Computed values

We ran DFT (LDA) on monoclinic Ca3N2 (space group C2/m) and found that its theoretical direct gap Eg,dir is 1.506 eV. Experimentally, Ca3N2 (α, anti-bixbyite, Ia-3) has a band gap of 1.55 eV.
We ran GW (G0W0 from HSE06) on monoclinic KSbI4 (space group C2/m) (-0.75% biaxial strain in the (100) plane) and found that its theoretical direct gap Eg,dir is 3.014 eV.